DFT results

compound, space group, case, theory, remark, result
Hf₃AlN, Cmcm, "Ca substituting for Hf (14-fold site), dopant: Ca, 5.56%", LAK, -, DOS within ~0.4 eV of EF 0.445 states/eV per atom
Pt₂CuAl, P4/mmm, "Ga substituting for Cu, 1 out of 8", HSE06 hybrid DFT, -, substitution energy -0.8 eV
θ-Al₂Cu, I4/mcm, "Mn substituting for Cu, dopant: Mn, 25%", HSE06 hybrid DFT, -, DOS within ~0.4 eV of EF 0.318 states/eV per atom; DOS spin polarization near EF -12.15 %; net magnetic moment of the simulation cell (spin only) 3.867 μ_B; highest spin moment of any atom 3.774 μ_B
Tl2PbI4, C2/m, -, GGA-PBEsol, -, lattice parameter a 15.54 Å; b 4.645 Å; cell length c 9.321 Å; ρ 6.260 g/cm^3; average nearest-neighbor distance 3.241 Å; angle between the a and c axes of the conventional cell 117.7 deg
WMnRu₂, Fm3̄m, "Hf substituting for W, 1 out of 8", GGA-PBEsol, -, substitution energy -1.5 eV
In₅NP₃As, Cm, "(010) face, slab thickness = 4.0 Å", GGA-PBEsol, -, electron affinity χ 3.8 eV
CsCl-type CoSi, Pm-3m, "Ti substituting for Co, 12.5% Ti", r2SCAN meta-GGA, doubtful, DOS within ~0.4 eV of EF 0.447 states/eV per atom; DOS spin polarization near EF -8.26 %; net magnetic moment of the simulation cell (spin only) 3.618 μ_B; highest spin moment of any atom 0.947 μ_B
ScZr₃Pd₁₂, P4/mmm, -, optPBE-vdW, -, DOS within ~0.4 eV of EF 0.108 states/eV per atom
WRu₃Si₂, P4/mmm, "(101) face, slab thickness = 11.0 Å", MS1, doubtful: it includes the strain energy of another functional's geometry, specific surface energy 3.0 J/m2
ordered Hf₀.₅Zr₀.₅Ge, R3̄m, "neutral Hf vacancy, relative to the pure elements, supercell of 52 atoms", AM05, doubtful: it includes the strain energy of another functional's geometry, E_f 4.0 eV
Sc₅PtIn₄, P4/mmm, "(110) face, slab thickness = 9.2 Å", SG4, doubtful: it includes the strain energy of another functional's geometry, specific surface energy 1.2 J/m2
Fe₂Co₅, C2/m, -, PBEsol+DMFT, -, maximum long-time d-shell magnetic moment in the paramagnetic phase 0.982 μ_B; highest instantaneous on-site magnetic moment of the d electrons 2.063 μ_B; quasiparticle mass enhancement 2.097